Simulation summary

With B2GP-PLYP-D3(BJ)//ωB97X-D3(BJ), we obtain for the gas-phase dissociative ionization e⁻ + GaH3(SMe2) → GaH3⁺ (as loosely held pieces) + Me2S + 2 e⁻ (remark: not checked against measurements) a 0 K thermochemical threshold energy of 10.90 eV.
Calculations on the encounter complex in the gas-phase silyl-transfer reaction between InCl₃ and SiH₂Cl₂ yielding In(SiHCl₂)Cl₂ and HCl (singlet) with PW6B95-D3(BJ)//ωB97X-D3(BJ) (remark: not checked against measurements) yield an enthalpy change from the free reactants at 298 K of -34.4 kJ mol⁻¹.
With LAK on r²SCAN geometries, we obtain for a Ga atom (neighbours O at 1.83, 1.93 and 2.05 Å; nearest metal Ga at 3.18 Å; 1.82 Å from the defect) with the most spin in its sphere at an O vacancy (charge +1; the missing O was bonded to 3 Ga; nearest metals Ga at 1.8 Å, Ga at 2.1 Å, Ga at 2.6 Å, Ga at 3.1 Å and Ga at 3.1 Å) in amorphous Ga-Zn-O with Ga:Zn = 5:1 (remark: a learned potential made the glass; this form is never the stable one in HSE06) a l = 0 component of the spin population in the atom's PAW augmentation sphere of 0.218 electrons, a p-orbital spin population in the atom's PAW sphere of 0.114 electrons and a net spin of d character in the atom's projector augmented-wave sphere of 0.000 electrons.
Calculations on the point defect Co_In in ZnInGaO₄ (space group R3m) (ordered model, neutral) with r2SCAN yield an on-site IFC of Co (softest axis) of 21.2 eV/Å², an intermediate principal value of the onsite force-constant tensor Φii of the cobalt atom of 22.5 eV/Å² and an on-site IFC of Co (stiffest axis) of 22.6 eV/Å².
Calculations on O-deficient t-ZrO₂ (P42/nmc) with 6.25% of O sites vacant and uncompensated (stress-free, Zr32O60 cell) with r²SCAN+rVV10 yield an average transverse effective charge Z*T of Zr of 5.24 e and an average transverse effective charge Z*T of O of -2.79 e.
With a mean-field microkinetic model on optB88-vdW//rev-vdW-DF2 (worse than guessing on published processes), we obtain for thermal ALD of Mo on Mo(110) from Mo(PhMe)2, then O3 (doses: 10 Pa for 2 s then 100 Pa for 10 s, with 5 s purges) (remark: this model missed its lab check; depends on steps whose barriers are unknown; the model has no sink for the precursor's carbon, so any that stays limits growth; saturation is unsure, as dense layers rebuild the surface; no growth of Mo, with solid MoO2 favoured; that may be false, as this functional puts deposition too far uphill; the lack of growth may be false, as a ligand can't leave in the model) a net growth per cycle (GPC) of Mo at 100 °C of 0.00 atoms/nm², a net growth per cycle (GPC) of Mo at 200 °C of 0.00 atoms/nm² and a net growth per cycle (GPC) of Mo at 300 °C of 0.00 atoms/nm².
Calculations on gaseous V(O)Me3 (name: trimethyloxovanadium) with binary-encounter-Bethe (BEB) theory on Hartree-Fock orbitals with an ωB97M-V threshold (remark: not checked against measurements; Hartree-Fock's electronic state may differ from DFT's) yield a maximum total electron-impact ionization cross section of 13.9 Å² and an electron energy at the ionization cross section maximum of 78 eV.
Calculations on an In atom (bonded to 4 O; 3.37 Å from the defect) at interstitial H (charge -1; as H on metal; nearest metals In at 1.8 Å, Ga at 2.3 Å, Ga at 2.9 Å, In at 3.0 Å and Ga at 3.2 Å) in amorphous In-Ga-O with In:Ga = 1:1 with LAK on r²SCAN geometries (remark: such values missed their lab check, which had only other elements; a learned potential made the glass; usually not the lowest form at this charge) yield a ¹¹⁵In NQCC (C_Q) of -331 MHz.
With r²SCAN+rVV10, we obtain for Y-doped polar orthorhombic Hf₀.₅Zr₀.₅O₂ (Pca2₁) with Y on 6.25% of cation sites and charge-compensating vacancies on 1.56% of O sites ((111) film at +3% biaxial strain, one quasi-random Hf15Zr15Y2O63 cell, uniform polarization reversal with oxygen crossing the cation planes, through Pbcm) (remark: not checked against measurements) an energy barrier for polarization reversal of 169.7 meV per formula unit, an energy of the switched state referenced to the as-built state, dopants staying on the same sites of -5.1 meV per formula unit, a ferroelectric polarization Ps along c, half of the total reversal 2P_s of 74.0 μC/cm2 and a spontaneous polarization along the film normal of 41.6 μC/cm2.
Calculations on the reaction Al(C2H5)3I* → Al(C2H5)2I* + C2H5* on Al/Sc-terminated Al3Sc(111) with rev-vdW-DF2 (remark: this method puts whole depositions too far uphill; an adsorbate has partly split) yield a reaction energy for separately adsorbed reactants and products of -0.72 eV.
With scalar-relativistic r²SCAN, we obtain for an isolated pair of neutral Ba and Os atoms (lowest electronic state found, spin-unrestricted) a N↑ − N↓ at 1.6 Å separation of 0.00, a N↑ − N↓ at 1.8 Å separation of 0.00, a N↑ − N↓ at 2 Å separation of 2 and a N↑ − N↓ at 2.2 Å separation of 2.
With PBE0-D3(BJ), we obtain for gaseous BMe2(SiH3) a B-L bond length (L bound through C) of 1.560 Å, a B-L bond length (L bound through Si) of 2.031 Å, a q(B) of the central atom, IAO of 0.15 e and a net Bader charge on the B center of 0.83 e.
Calculations on the reaction O-H* + Hf(MeCp)2Me(OMe) → O-Hf(MeCp)2Me* + MeOH (first ligand exchange) on α-cristobalite SiO2(101) with 4.9 single silanols per nm² (1.63 nm² cell) with HSE06-D3(BJ)//r²SCAN+rVV10 (remark: not checked against measurements) yield a ΔE_ads before reaction (negative if bound) of -1.21 eV, a reaction energy ΔE, separated reactants → separated products of -0.89 eV, an energy change from the separated reactants to the separated products, at the energetically preferred site found of -1.01 eV, a pre-desorption reaction energy, from separated reactants to adsorbed products of -1.58 eV and a desorption energy E_des (gaseous product) of 0.70 eV.
With TASK on r²SCAN+rVV10 geometries, we obtain for Ta-substituted 2H-MoS₂ (P63/mmc, 4.17% of Mo replaced, N_Ta = 7.7×10²⁰ cm⁻³) (bulk layered crystal, periodic array of neutral dopants, at the undoped r2SCAN+rVV10 lattice, no spin-orbit coupling) (remark: not checked against measurements) a height of the valence-band maximum (VBM) above the Fermi energy of 0.365 eV and an E_CBM − EF of 1.537 eV.
Calculations on an In atom (with a share of the trapped electrons; neighbours O at 2.15, 2.21, 2.24 and 2.26 Å; nearest metal Zn at 2.72 Å; 4.64 Å from the defect) at an O vacancy holding one H (charge -1; as H on metal; the missing O was bonded to 1 In, 1 Ga and 2 Zn; nearest metals Zn at 1.9 Å, Ga at 1.9 Å, In at 2.2 Å, Zn at 2.3 Å and Zn at 3.4 Å) in amorphous In-Ga-Zn oxide (In:Ga:Zn = 5:1:6) with LAK on r²SCAN geometries (remark: such values missed their lab check, which had only other elements; a learned potential made the glass; it may ionize in a larger cell; metals trap two of the electrons, and in HSE06 such forms are almost never as stable as charge +1) yield a ¹¹⁵In NQCC (C_Q) of -128 MHz and an electric field gradient asymmetry parameter of 0.73.
Calculations on a Si dangling bond (backed by two Si and one O) near the interface of SiO2 on Si0.75Ge0.25(001) strained to Si (0.7 Å into the Si0.75Ge0.25 from interface 2, total charge -1, reaction: Si-H + H in a bond of the channel → bare Si + H2) with r²SCAN + harmonic transition-state theory (remark: one path at one site in one model; the bonds that change differ from those named; the products have a lower arrangement; only H's modes are counted; no tunnelling; the same calculation in HSE06 missed its lab check) yield a hydrogen/deuterium rate ratio of the back reaction at 125 °C of 3.3 and a hydrogen/deuterium rate ratio of the back reaction at 400 °C of 2.4.